Calculated properties

According to BEEF-vdW, tetragonal Al₂NiY in P4/mmm (remark: doubtful: the cell and its end members may not have kept one structure) has an energy relative to the composition-weighted average of YAl and NiAl in their Pm-3m forms of 210.1 meV per atom.

According to DFT-LDA, cubic Al₄Ni₃Y in Im-3m (remark: doubtful: the cell and its end members may not have kept one structure) has an energy relative to the composition-weighted average of YAl and NiAl in their Pm-3m forms of 561.4 meV per atom.